Dissolved In in WC (P-6m2) (rich limits set by the pure elements or spontaneous vacancies, ignoring other compounds) was studied in optB86b-vdW on r²SCAN geometries (remark: the same calculation in r2SCAN missed its lab check), where its activation energy for W-vacancy-mediated diffusion at equilibrium under W-rich conditions, referenced to the most stable site equals 9.80 eV and its C-rich equilibrium activation enthalpy of diffusion via V_W, with its most stable site as the zero of energy equals 9.31 eV.
Within RPBE on r²SCAN geometries, Sc dissolved in tungsten carbide W2C (P-31m) (chemical potentials bounded by the elemental phases or spontaneous vacancy formation, competing compounds not considered) (remark: the same calculation in r2SCAN missed its lab check) is found to have an activation energy for W-vacancy-mediated diffusion at equilibrium under W-rich conditions, referenced to the most stable site of 4.44 eV and a C-rich equilibrium activation enthalpy of diffusion via V_W, with its most stable site as the zero of energy of 4.39 eV.